| Compound | System | Method | Result |
|---|---|---|---|
| gaseous AsH(NHMe)2 | name: bis(methylamino)arsine | ωB97X-D3(BJ) | Hirshfeld charge on the As atom 0.24 e; Hirshfeld charge on the lone H on the central As -0.03 e; Hirshfeld charge on each methylamido ligand -0.11 e |
| gaseous AsEt⁺ | doublet, cation of: ethylarsenic | ωB97X-D3(BJ) | Hirshfeld charge on the As atom 0.74 e; Hirshfeld charge on the ethyl ligand 0.26 e; Hirshfeld spin population on the As atom 0.90; Hirshfeld spin population on the ethyl ligand 0.10 |
| gaseous AsF5⁺ | doublet, in loosely held pieces, cation of: arsenic pentafluoride | ωB97X-D3(BJ) | Hirshfeld charge on the As atom 0.99 e; least positive Hirshfeld charge on one F atom -0.02 e; most positive Hirshfeld charge on one F atom 0.08 e; Hirshfeld spin population on the As atom 0.00; lowest Hirshfeld spin population on one F atom 0.00; highest Hirshfeld spin population on one F atom 1 |
| gaseous AsHF2⁺ | doublet, cation of: difluoroarsine | ωB97X-D3(BJ) | Hirshfeld charge on the As atom 0.93 e; Hirshfeld charge on the H atom 0.16 e; Hirshfeld charge on each F atom -0.04 e; Hirshfeld spin population on the As atom 0.63; Hirshfeld spin population on the H atom 0.16; Hirshfeld spin population on each F atom 0.10 |
| gaseous AsMe⁺ | doublet, cation of: methylarsenic | ωB97X-D3(BJ) | Hirshfeld charge on the As atom 0.79 e; Hirshfeld charge on the methyl ligand 0.21 e; Hirshfeld spin population on the As atom 0.91; Hirshfeld spin population on the methyl ligand 0.09 |